Simulation summary

PH3 adsorbed on fluorinated monoclinic ZrO2(-111), with 18.0 F per nm², coverage 0.75 per nm², intact; ωB97M-V//r2SCAN+rVV10 (remark: not checked against measurements; the surface is metastable, as it has a lower form; a bond of the surface opens); adsorption energy (negative if bound): -0.65 eV
hydroxylated α-Al2O3(0001), with 15.3 bridging OH per nm², C atom (in C2H6AlO3; bonded to 3 H and O) of the adsorbed product of the step O-AlMe2* + O3 → O-AlMe(OOOMe)* (earlier: AlMe3 monomer binds at O-H and loses Me as CH4), coverage 0.73 per nm²; r2SCAN+rVV10 (remark: the product may have lower forms); bond length C-H: 1.09 Å; bond length C-O: 1.42 Å; height above the adsorbate-free surface's top heavy atom: 3.2 Å
dissociative electron capture by BBr$_2$(SH) in the gas phase giving BBr$_2$ + SH⁻; r2SCAN-D4//ωB97X-D3(BJ) (remark: not checked against measurements); thermochemical threshold energy at 0 K: 2.05 eV
atomic O on the Ru/Si-terminated CsCl-type RuSi(110) surface, 1.4 × 10¹⁴ O atoms/cm², lowest-energy position; rev-vdW-DF2; vibrational frequency of O in the fixed host (lowest of three modes): 289 cm⁻¹; vibrational frequency of O in the fixed host (middle of three modes): 305 cm⁻¹; vibrational frequency of O in the fixed host (highest of three modes): 661 cm⁻¹
amorphous Si2N2O with 1.7 NH2, 3.4 OH and 3.4 NH per nm², reaction O-H* + Ge2H6 → O-GeH3* + GeH4, 1.18 nm² cell; ωB97M-V//r2SCAN+rVV10 (remark: not checked against measurements; its edge-sharing tetrahedra may be unusually reactive; one patch of a glass that a learned potential made; the slab has a lower form); reaction energy (from the separated reactants to the adsorbed products): -0.41 eV; reaction energy (from the separated reactants to the separated products): -0.08 eV; desorption energy of the gaseous product: 0.33 eV
beta-Si$_3$N$_4$ [P6$_3$/m, hexagonal], vacancy–titanium complex (VN–TiSi), charge -2, spin 1/2, on the N site with 3 Si at a mean 1.74 Å, about Cs symmetry, nucleus: Si with 4 N at 1.67 to 1.75 Å, 2.99 Å from the atom with the most spin, mean of 2 alike; HSE06; net spin on the atom (in its Voronoi cell): 0.003 electrons; net s spin on the atom (in its PAW sphere): 0.001 electrons; net p spin on the atom (in its PAW sphere): 0.002 electrons
reaction Mo((CH3)3CN)2(N(CH3)2)2* → Mo((CH3)3CN)(N(CH3)2)2* + (CH3)3CN* on Mo(110); rev-vdW-DF2; Mo-N distance in the transition state (breaking bond): 3.68 Å; magnitude of the transition state's imaginary frequency (rigid slab): 97 cm-1; net Bader charge on the adsorbate in the transition state: -1.66 e; zero-point correction to the forward barrier: -0.02 eV
an isolated pair of neutral S and Pd atoms, lowest electronic state found, classical scattering by the repulsive part of the potential, by centre-of-mass energy; scalar-relativistic MP2 (remark: not checked against measurements); momentum-transfer cross section (at 100 eV): 3.65 Å²; momentum-transfer cross section (at 300 eV): 2.33 Å²; momentum-transfer cross section (at 1000 eV): 1.23 Å²; momentum-transfer cross section (at 3000 eV): 0.597 Å²
(001) surface of CuCl$_2$, reaction CuH* + Cl* → Cu vacancy + CuHCl(g) at a top Cu atom (originally bonded to 4 Cl), surface area of 1.67 nm² per cell; rev-vdW-DF2//r2SCAN+rVV10 (remark: not checked against measurements; a lower magnetic state may exist; a state may be metastable; its electronic state is in doubt); desorption energy of the etch product: 3.48 eV
HfO$_2$ + 12.5 at.% Lu + 12.5 at.% Ta (cation basis), orthorhombic Pbca, antipolar, relaxed lattice parameters and positions (zero stress), one Hf$_{24}$Lu$_4$Ta$_4$O$_{64}$ SQS, no configurational averaging; LDA (remark: not checked against measurements); energy relative to the polar Pca21 phase: -17.7 meV per formula unit
tetragonal CaSi$_2$, structure optimized with r2SCAN; PBEsol + Boltzmann transport with a constant mean free path (remark: not checked against measurements); transverse orbital magnetoresistance Δρ/ρ (averaged over three axes, with field times mean free path at 100 T nm): 2.4 %; transverse orbital magnetoresistance Δρ/ρ (averaged over three axes, with field times mean free path at 1000 T nm): 52 %; longitudinal orbital magnetoresistance Δρ/ρ (averaged over three axes, with field times mean free path at 100 T nm): 0.91 %; longitudinal orbital magnetoresistance Δρ/ρ (averaged over three axes, with field times mean free path at 1000 T nm): 17 %
dissociative electron ionisation of an isolated SnH(SiH$_3$) molecule into Sn(SiH$_3$)⁺, atomic hydrogen and 2 outgoing electrons; CCSD(T)//ωB97X-D3(BJ) (remark: not checked against measurements); thermochemical threshold energy at 0 K: 9.70 eV
C dangling bond on a top-layer C_Si antisite back-bonded to three C atoms near the polar-face SiO$_2$/4H-SiC interface (model 4), 0.9 Å into the 4H-SiC from interface 1, the Si face, (0001), of 4H-SiC against SiO2, total charge -1, reaction: C-H + H in a bond of the channel → bare C + H2; HISS (remark: one path at one site in one model; the bonds that change differ from those named; the same calculation in HSE06 missed its lab check); forward barrier: 1.97 eV; reverse barrier: 0.47 eV; reaction energy (final less initial state): 1.51 eV
amorphous In-Ga-Zn oxide (In:Ga:Zn = 2:1:1), O atom (bonded to 2 In, 1 Ga and 1 Zn; 3.51 Å from the defect) at an O vacancy (charge 0; the missing O was bonded to 3 In and 1 Zn; nearest metals Zn at 1.7 Å, In at 2.1 Å, In at 2.1 Å, In at 2.6 Å and In at 3.5 Å); LAK on r2SCAN geometries (remark: such values missed their lab check; a learned potential made the glass); quadrupole coupling C_Q of ¹⁷O: 3.12 MHz
As substituting for Si at the coincidence interface of tetragonal MoSi2(110) with Ta-terminated WC-type TaN(0001), one solute atom per 0.71 nm², matched at 4:9 surface cells, rotated by 0.1°, TaN strained by 2.8% and 2.5%; RPBE (remark: the same calculation in r2SCAN missed its lab check; an idealized interface, with no sites tried inside the TaN; the conductor would break within itself first); Rice-Wang change in the work of separation per solute atom (negative if embrittling) (solute on the TaN fracture surface): -2.39 eV
Ga in place of one Si atom 3.2 Å below the Si-terminated Mo3Si(110) surface; RPBE on rescaled rev-vdW-DF2 geometries (remark: the same calculation in rev-vdW-DF2 missed its lab check on pure metals); substitution energy (Ga taken from gaseous GaH3 minus 3/2 H2, Si returned to solid Si): -0.56 eV
*CH$_2$CHCO → *CHCHCO + *H over Rh(111); rev-vdW-DF2; C-H distance in the transition state (breaking bond): 1.57 Å; magnitude of the transition state's imaginary frequency (rigid slab): 791 cm-1; net Bader charge on the adsorbate in the transition state: -0.54 e; zero-point correction to the forward barrier: -0.14 eV
gaseous AlF2(OMe2), name: (dimethyl ether)difluoroaluminium; ωB97M-V//ωB97X-D3(BJ) (remark: not checked against measurements); adiabatic electron affinity (the anion is in loosely held pieces): 1.37 eV
reaction Ru(C6H6)(chd)* + O* → Ru(cyclo[CH2CHCHCHCHCH])(C6H6)* + OH* on Ru(0001) precovered with 5.0 O per nm², 1.59 nm² cell, chd: 1,3-cyclohexadiene; RPBE//rev-vdW-DF2; activation barrier from the separately adsorbed reactants: 0.92 eV
adsorbed SiH$_4$ on Ge(111):H with every surface Ge site bearing one H, molecularly adsorbed at 0.80 per nm²; r2SCAN+rVV10; shortest nonbonded distance from adsorbate Si to surface H: 3.00 Å; largest change in Si-H bond length on adsorption: 0.002 Å
initially clean Ni(100) after adsorption of 1.0 S atoms per nm², surface area of 0.96 nm² per cell; r2SCAN+rVV10; mean Bader charge before the modification (surface Ni bonded to 1 S of the added atoms): -0.01 e; mean Bader charge after the modification (surface Ni bonded to 1 S of the added atoms): 0.12 e; mean length of the intact back bonds to Ni before the modification (surface Ni bonded to 1 S of the added atoms): 2.428 Å; mean length of the intact back bonds to Ni after the modification (surface Ni bonded to 1 S of the added atoms): 2.464 Å
gaseous Sc(SiH3)Cl2, name: dichloro(silyl)scandium; ωB97M-V without VV10//ωB97X-D3(BJ); dipole moment: 0.65 D
aqueous [MoO3(C2H3O2)(C2H4O2)]⁻, distorted octahedral, singlet, ligand bound by 3 carboxyl O, protonated at carboxyl O; ligand, in any protonation state: acetate; B3LYP-D4/C-PCM with no outer waters; O-H bond length of the most positive H: 1.021 Å; zero-point energy: 319.8 kJ/mol; coordination number of Mo: 6
HCl on clean RuO$_2$(110), coverage 0.85 per nm², reacted: split into Cl (on Ru) and H (on O), 1 Cl-H bond opened; r2SCAN+rVV10 (remark: the slab's magnetism is unchecked; the slab's magnetism is probably much exaggerated); net Bader charge on the adsorbate's original atoms: 0.10 e; work function change on adsorption: 0.32 eV; magnitude of the adsorbate's Hirshfeld spin moment: 0.08 μB
wurtzite InN [P63mc], interstitial Cu; r2SCAN with HSE06 band edges (remark: a lower state may be missing; this method missed its lab check); highest stable charge: 1 e; lowest stable charge: 0.00 e
the gas-phase dissociation SiH(CF3) → SiH + CF3; PBE0-D3(BJ)//ωB97X-D3(BJ) (remark: not checked against measurements); bond dissociation energy at 0 K: 2.84 eV
a-InGaZnO$_4$ at a low density of 5.24 g/cm³, O atom (bonded to 1 In and 3 Zn; 3.34 Å from the defect) at an O vacancy holding one H (charge +1; as H on metal; the missing O was bonded to 2 Ga and 1 Zn; nearest metals Ga at 1.8 Å, Ga at 1.9 Å, Zn at 2.6 Å, Zn at 3.0 Å and Zn at 3.2 Å); r2SCAN (remark: not checked against measurements; a learned potential made the glass; without the cell's charged background, about 0.2 eV higher per unit of positive charge; with the core hole its sign may differ); initial-state O 1s binding-energy shift (relative to its element's mean in the defect-free film): -0.23 eV; initial-state O 1s binding-energy shift (relative to the same atom without the defect): 0.07 eV
Si_Ga-H complex near the a-SiO$_2$/a-InGaZnO$_4$ interface, in the amorphous InGaZnO$_4$, 2.5 Å away from interface 1; r2SCAN (remark: one site in one model; not checked against measurements); passivation reaction energy (negative if exothermic) exchanging atoms with H2 molecules (Fermi level at mid-gap of amorphous InGaZnO4): -1.19 eV
bare InP(110), surface In atom (bonded to 3 P, and to O of the adsorbate; 0.5 Å below the adsorbate-free surface's top heavy atom) beside intact adsorbed EtOH, coverage 0.68 per nm²; HSE06 ΔSCF on r2SCAN+rVV10 geometries (remark: its lab check passed, but had no case like this); core-level In 3d5/2 binding-energy shift (relative to the substrate's own line): 0.11 eV
clean NiAl(110) slab, F atom (bonded to Al of the surface; one of 2 alike) of reacted SF6 (split into F3S (on Ni) and 3 × F (on Al)), at a coverage of 1.08/nm²; RPBE ΔSCF on r2SCAN+rVV10 geometries (remark: not checked against measurements; other products may be lower); core-level F 1s binding-energy shift (relative to F bonded to S in gaseous SF6, after adding the adsorbate-free surface's work function): -6.52 eV
Mo(OH)_ads + H_ads -> Mo_ads + H$_2$O_ads on t-MoSi$_2$(112) (Si-terminated); rev-vdW-DF2 (remark: this method puts whole depositions too far uphill); reaction energy (each species adsorbed separately): 1.60 eV
amorphous In-Ga-Zn-O (In:Ga:Zn = 2:1:2), In atom (bonded to 5 O; to 6 O without the defect; 2.29 Å from the defect) at an O vacancy (charge +2; the missing O was bonded to 3 In and 1 Zn; nearest metals In at 2.1 Å, Zn at 2.1 Å, In at 2.3 Å, In at 2.7 Å and In at 3.3 Å); r2SCAN (remark: not checked against measurements; a learned potential made the glass; without the cell's charged background, about 0.2 eV higher per unit of positive charge; with the core hole its sign may differ); initial-state In 1s binding-energy shift (relative to its element's mean in the defect-free film): -0.05 eV; initial-state In 1s binding-energy shift (relative to the same atom without the defect): 0.46 eV